| Crystal | Symmetry | System | Functional | Remark | Principal ⁷³Ge hyperfine value (smallest in size) [MHz] | Principal ⁷³Ge hyperfine value (middle in size) [MHz] | Principal ⁷³Ge hyperfine value (largest in size) [MHz] |
|---|---|---|---|---|---|---|---|
| rutile GeO2 | P42/mnm | Rh on Ge's site, charge 0, spin 1/2, about D2h symmetry, nucleus: Ge with 6 O at 1.86 to 1.92 Å, 2.9 Å from the atom with the most spin, mean of 2 alike | HSE06 hybrid DFT | the isotropic part lacks core polarization | 1.82 | 2.02 | 2.07 |